Computed values

Q: What does r²SCAN give for a Ga atom (bonded to 5 O; to 4 O without the defect; 2.43 Å from the defect) at interstitial H (charge +1; as a hydroxyl; nearest metals Ga at 2.4 Å, Zn at 2.5 Å, Zn at 2.6 Å, Ga at 2.7 Å and Ga at 3.0 Å) in amorphous gallium-zinc oxide (2:1 Ga:Zn) (remark: such values missed their lab check; a learned potential made the glass; includes a lasting rearrangement of the glass)?
A: The C_Q(⁷¹Ga) is 25.6 MHz and the asymmetry parameter η of the electric field gradient tensor is 0.34.

Q: What does HSE06 on r2SCAN geometries give for a Ga atom (bonded to 4 O; 3.23 Å from the defect) at an O vacancy with one H 3.0 Å away (charge -1; as H on metal; the missing O was bonded to 3 Ga; the metals nearest to the vacant site are Ga at 1.5 Å, Ga at 1.8 Å, Ga at 2.3 Å, Ga at 3.2 Å and Ga at 3.5 Å) in amorphous Ga2O3 (remark: such values missed their lab check; a learned potential made the glass; metals trap two of the electrons)?
A: The C_Q(⁷¹Ga) is -19.0 MHz.